Calculated properties

At the PBEsol with spin–orbit coupling + Landauer transport level, Al at the Σ = 5 (310)[001] symmetric tilt grain boundary in bcc W (on W sites, solute coverage 6.3 atoms/nm²) (remark: the same calculation in r2SCAN missed its lab check on pure metals' clean boundaries; the solute changed the boundary's structure; may not be converged) shows a change in specific resistance relative to the clean grain boundary of 1.38 fΩ m², a Sharvin-corrected specific resistance of 2.62 fΩ m², a ⟨R⟩, average electron reflection probability of 67.9 % and a Landauer conductance per unit area of 0.2592 ×10¹⁵ S/m².
At the PBEsol + Landauer transport level, Ni at the (20-21)[1-210] symmetric tilt grain boundary in hcp Ru (on Ru sites, solute coverage 4.18 atoms/nm²) (remark: the same calculation in r2SCAN missed its lab check on pure metals' clean boundaries; may not be converged) shows a change in specific resistance relative to the clean grain boundary of 0.235 fΩ m², a Sharvin-corrected specific resistance of 0.707 fΩ m², a ⟨R⟩, average electron reflection probability of 51.4 % and a Landauer conductance per unit area of 0.7271 ×10¹⁵ S/m².
According to PBEsol + Landauer transport, P at the Σ7 (321)[-111] symmetric tilt grain boundary in fcc Cu (substituting for Cu, 1.05 solute atoms per nm²) (remark: the same calculation in r2SCAN missed its lab check on pure metals' clean boundaries; may not be converged) has a change in specific resistance relative to the clean grain boundary of 0.077 fΩ m², a Sharvin-corrected specific resistance of 0.233 fΩ m², a ⟨R⟩, average electron reflection probability of 21.0 % and a Landauer conductance per unit area of 0.9045 ×10¹⁵ S/m².
According to LAK + Landauer transport, the Ti-doped Σ7 (321)[-111] symmetric tilt grain boundary of fcc Rh (on Rh sites, solute coverage 1.23 atoms/nm²) (remark: the same calculation in r2SCAN missed its lab check on pure metals' clean boundaries; the solute hardly binds there; the solute's site lies off the boundary plane; may not be converged) has a change in specific resistance relative to the clean grain boundary of 0.031 fΩ m², a Sharvin-corrected specific resistance of 0.525 fΩ m², a ⟨R⟩, average electron reflection probability of 55.0 % and a Landauer conductance per unit area of 1.047 ×10¹⁵ S/m².
At the PBEsol + Landauer transport level, Sn substituting for Al at the Σ3 (111)[1-10] symmetric tilt grain boundary in CsCl-type NiAl (3.52 solute atoms per nm²) (remark: the same calculation in r2SCAN missed its lab check on pure metals' clean boundaries; may not be converged) shows a change in specific resistance relative to the clean grain boundary of 0.004 fΩ m², a Sharvin-corrected specific resistance of 0.683 fΩ m², a ⟨R⟩, average electron reflection probability of 42.5 % and a Landauer conductance per unit area of 0.6229 ×10¹⁵ S/m².
According to PBEsol + Landauer transport, Ru substituting for Cu at the (211) twin boundary in θ-CuAl2 (2.71 solute atoms per nm²) (remark: the same calculation in r2SCAN missed its lab check on pure metals' clean boundaries; may include another fault beside the boundary; may not be converged) has a change in specific resistance relative to the clean grain boundary of 0.193 fΩ m², a Sharvin-corrected specific resistance of 1.06 fΩ m², a ⟨R⟩, average electron reflection probability of 51.1 % and a Landauer conductance per unit area of 0.4825 ×10¹⁵ S/m².